Computed values

| Formula | Symmetry | Case | Theory | Remark | Result |
|---|---|---|---|---|---|
| BaCu2Sn | R-3m | - | PBEsol | - | computed band-gap energy 0.00 eV |
| O<sub>2</sub>PbV | #166 | - | optB88-vdW | - | magnetic moment 0.45 μ_B/atom |
| FeHf<sub>3</sub>Ru<sub>2</sub> | #123 | - | MACE-MPA-0 (machine-learned potential) | - | C44 69.11 GPa; Poisson's ratio (Hill) 0.298; polycrystalline P-wave velocity 4.747 km/s; aggregate shear-wave velocity V<sub>S</sub> 2.547 km/s; Debye characteristic temperature from elastic data 332.4 K |
| In5AlSb4As2 | P3m1 | - | r²SCAN50 | - | computed band-gap energy 2.02 eV |
| ordered Cs<sub>0.5</sub>Rb<sub>0.5</sub>BrF | #107 | - | PET-MAD-S 1.6 (machine-learned potential) | - | B<sub>0</sub> 21 GPa |
| SV | #62 | +2.25% shear strain between [001] and [100] | HSE06 | - | wavenumber of the lowest-lying optical phonon at the Brillouin zone centre (negative if imaginary) 166.1 cm⁻¹ |
| AlCuTe<sub>2</sub> | #6 | - | r²SCAN+D3(BJ)-ATM+SOC | doubtful | effective mass of electrons 0.54 m_0 |
| C<sub>4</sub>Mn<sub>2</sub>MoSi | #156 | - | PET-OMat-S (machine-learned potential) | - | mean atomic volume 11.1 Å^3/atom |
| ordered InP<sub>0.75</sub>Sb<sub>0.25</sub> | #121 | - | r²SCAN | - | effective mass of electrons 0.05 m_0 |
| Al<sub>5</sub>As<sub>2</sub>InP<sub>4</sub> | #156 | - | r²SCAN | - | formation enthalpy -0.63 eV/atom |
| FeNi<sub>5</sub> | #123 | - | PBEsol | - | C13 177.9 GPa; C33 324.7 GPa; C44 147.2 GPa; largest atomic spin magnetic moment 2.541 Bohr magnetons; Poisson's ratio (Hill) 0.294; polycrystalline P-wave velocity 6.285 km/s |
| FIrS | #156 | - | HSE06 | - | computed lowest direct bandgap 3.155 eV |
| Ba<sub>4</sub>Hg | #87 | - | PBEsol | - | formation enthalpy -0.25 eV/atom |
| BLi<sub>2</sub> | #166 | on the lattice of Mg2B | r²SCAN | - | average nearest-neighbour interatomic distance 2.401 angstrom; average distance from the Li site to its first coordination shell 2.896 angstrom |
| MgCd5S4Se2 | Cm | - | r²SCAN | - | formation enthalpy -0.93 eV/atom |
| As<sub>6</sub>Ga<sub>7</sub>P | #119 | - | HISS | - | effective mass of electrons 0.09 m_0 |